Calculated properties

Q: What does LAK on r2SCAN geometries give for a Zn atom (bonded to 5 O at 1.96 to 2.50 Å) in amorphous InGaZnO4 of low density (5.53 g/cm³) (defect-free, quenched sample 8) (remark: such values missed their lab check; a learned potential made the glass)?
A: The ⁶⁷Zn quadrupolar coupling constant C_Q is -15.1 MHz.